DFT results

With HISS, we obtain for a V<sub>5</sub>GaAl<sub>2</sub>(100) slab (space group I4/mmm) (7.3 Å thick film) a calculated band gap E<sub>g</sub> of 0.00 eV.

With DFT (r2SCAN), we obtain for a Ba<sub>2</sub>Mn<sub>3</sub>As<sub>2</sub>O<sub>2</sub>(100) slab (space group I4/mmm) (5.9 Å thick film) (remark: not the ground state) a near-Fermi-level density of states (DOS, window half-width ≈ 0.2 eV) of 0.330 states/eV per atom, a degree of spin polarisation around E<sub>F</sub> of 57.96 % and a highest spin moment of any atom of 4.191 μ_B.

With rMS-RPBEl, we obtain for an YbFe<sub>4</sub>Ge<sub>2</sub>(100) slab (space group P4<sub>2</sub>/mnm) (3.5 Å thick film) a work function φ of 4.18 eV.

Calculations on a Ni dopant on an Ir site (next to 12 Ir) in Ir<sub>3</sub>Rh (space group P4/mmm) (1 of 24 replaced) with DFT (r2SCAN) yield a near-Fermi-level density of states (DOS, window half-width ≈ 0.4 eV) of 1.029 states/eV per atom.

Calculations on PdPt<sub>6</sub> (space group C2/m) with DFT (PBEsol) yield a V/N of 14.9 Å³/atom.

With DFT (PBEsol), we obtain for a neutral Hf vacancy in HfRhNi2 (space group P4/mmm) (32-atom cell, from the pure elements) a defect formation energy of 5.46 eV.

Calculations on CoNi<sub>2</sub>Ga<sub>3</sub> (space group P4/mmm) with DFT (PBEsol) yield a near-Fermi-level density of states (DOS, window half-width ≈ 0.4 eV) of 0.537 states/eV per atom.

With DFT (r2SCAN), we obtain for Nb<sub>5</sub>Se<sub>4</sub> (space group I4/m) an E<sub>form</sub> of -0.80 eV atom⁻¹.

With vdW-DF-C09, we obtain for GaAl<sub>4</sub>P<sub>2</sub>As<sub>3</sub> (space group Imm2) a calculated largest energy gap near the Fermi level of 1.389 eV and a calculated gap between the highest occupied and lowest unoccupied levels of 1.389 eV.

Calculations on La6Bi2AsTe3 (space group P-1) with HISS yield a near-Fermi-level density of states (DOS, window half-width ≈ 0.4 eV) of 0.333 states/eV per atom.

With HISS, we obtain for a neutral missing Mn atom in CsMnF<sub>4</sub> (space group P4/n) (24-site supercell) (remark: doubtful: the cell, or its vacuum, may be too small for this result) a calculated largest energy gap near the Fermi level of 3.589 eV and a calculated gap between the highest occupied and lowest unoccupied levels of 3.589 eV.

Calculations on a Hf dopant on a Ta site in TiTaMo<sub>2</sub> (space group P4/mmm) (1 of 8 replaced) with DFT (r2SCAN) yield a near-Fermi-level density of states (DOS, window half-width ≈ 0.4 eV) of 1.218 states/eV per atom.

With HSE03, we obtain for HfZr2STe5 (space group Cm) a calculated band gap E<sub>g</sub> of 0.00 eV.

With DFT (r2SCAN), we obtain for a Mg dopant on a Zn site (next to 7 Cu, 1 Pt and 6 Zn) in PtCu<sub>2</sub>Zn<sub>3</sub> (space group P-3m1) (1 of 18 replaced) a lattice parameter a of 4.230 Å, a c-axis length of 10.30 Å, an average distance from the dopant site to its 14 nearest neighbors of 2.766 Å and a relative change in mean atomic volume of 0.806 %.

Calculations on a LaYAg<sub>2</sub>(110) slab (space group P4/mmm) (7.7 Å thick film) with SCAN+rVV10 yield a near-Fermi-level density of states (DOS, window half-width ≈ 0.2 eV) of 0.889 states/eV per atom.

With DD-r²SCANH, we obtain for Sc<sub>2</sub>InAlN<sub>4</sub> (space group Cmmm) a calculated largest energy gap near the Fermi level of 2.155 eV and a calculated gap between the highest occupied and lowest unoccupied levels of 2.155 eV.